First-principles data

When Na3WO3F3 [R3] (+1.2% uniaxial strain along [0001]) is calculated with DFT (r2SCAN), the mean strain normal to the load axis is -0.284 %. When CsC$_{2}$O$_{2}$ [No. 12] (+2.4% axial strain in the [010] direction) is calculated with DFT (r2SCAN) (remark: without LO-TO splitting), the highest Γ-point phonon frequency is 1787 cm⁻¹.